## Nb5W2 (space group I4/mmm, #139)
PET-OMat-S (machine-learned potential) results
shear modulus (Hill average): 28.75 GPa
Young's modulus (Hill average): 82.30 GPa
elastic constant C11: 289.3 GPa
elastic constant C12: 165.1 GPa
elastic constant C13: 153.5 GPa
elastic constant C33: 274.9 GPa

## Mg4ZnSe5 (space group R3m, #160)
PET-OMat-S (machine-learned potential) results
shear modulus (Hill average): 16.68 GPa
Young's modulus (Hill average): 44.64 GPa
elastic constant C11: 72.70 GPa
elastic constant C12: 34.37 GPa
elastic constant C13: 29.82 GPa
elastic constant C33: 79.63 GPa